crystal, space group, method, result
Nb2CuZn, P4/mmm, DFT (r2SCAN), Fermi-level DOS projected onto Nb 4d orbitals (per eV per Nb atom) 1.25; Fermi-level DOS projected onto Cu 3d orbitals (per eV per Cu atom) 0.27; Fermi-level DOS projected onto Zn 3d orbitals (per eV per Zn atom) 0.026
Ca2Mg, Cmcm, DFT (r2SCAN), Fermi-level DOS projected onto Ca 3d orbitals (per eV per Ca atom) 0.81
Ca3Bi2Sb, P6_3/mcm, r2SCAN+rVV10, Fermi-level DOS projected onto Ca 3d orbitals (per eV per Ca atom) 0.13; Fermi-level DOS projected onto Bi 6s orbitals (per eV per Bi atom) 0.019; Fermi-level DOS projected onto Bi 6p orbitals (per eV per Bi atom) 0.43; Fermi-level DOS projected onto Sb 5s orbitals (per eV per Sb atom) 0.011; Fermi-level DOS projected onto Sb 5p orbitals (per eV per Sb atom) 0.26
PaPtBe, P6_3/mmc, DFT (r2SCAN), Fermi-level DOS projected onto Pa 6d orbitals (per eV per Pa atom) 0.44; Fermi-level DOS projected onto Pa 5f orbitals (per eV per Pa atom) 1.21; Fermi-level DOS projected onto Pt 5d orbitals (per eV per Pt atom) 0.11
CeCo2Si2, I4/mmm, DFT (r2SCAN), Fermi-level DOS projected onto Ce 5d orbitals (per eV per Ce atom) 0.63; Fermi-level DOS projected onto Ce 4f orbitals (per eV per Ce atom) 1.43; Fermi-level DOS projected onto Co 3d orbitals (per eV per Co atom) 0.68; Fermi-level DOS projected onto Si 3p orbitals (per eV per Si atom) 0.31
Sc4AsP2Se, P2/m, DFT (r2SCAN), Fermi-level DOS projected onto Sc 3d orbitals (per eV per Sc atom) 0.38; Fermi-level DOS projected onto As 4s orbitals (per eV per As atom) 0.001; Fermi-level DOS projected onto As 4p orbitals (per eV per As atom) 0.067; Fermi-level DOS projected onto P 3p orbitals (per eV per P atom) 0.050; Fermi-level DOS projected onto Se 4p orbitals (per eV per Se atom) 0.050
Ag3Au4Ga2, C2/m, DFT (r2SCAN), Fermi-level DOS projected onto Ag 4d orbitals (per eV per Ag atom) 0.052; Fermi-level DOS projected onto Au 5d orbitals (per eV per Au atom) 0.080; Fermi-level DOS projected onto Ga 4s orbitals (per eV per Ga atom) 0.11; Fermi-level DOS projected onto Ga 4p orbitals (per eV per Ga atom) 0.42
V6SnSb, Pm-3, DFT (r2SCAN), Fermi-level DOS projected onto V 3d orbitals (per eV per V atom) 1.07; Fermi-level DOS projected onto Sn 5s orbitals (per eV per Sn atom) 0.004; Fermi-level DOS projected onto Sn 5p orbitals (per eV per Sn atom) 0.082; Fermi-level DOS projected onto Sb 5s orbitals (per eV per Sb atom) 0.004; Fermi-level DOS projected onto Sb 5p orbitals (per eV per Sb atom) 0.045